Simulation summary

Q: What does SevenNet-l3i5 (machine-learned potential) give for a strontium-on-calcium substitution (5-fold site) in BiAlCa4 (space group #99) (on 1 of 16 sublattice sites)?
A: The substitutional energy is -0.16 eV.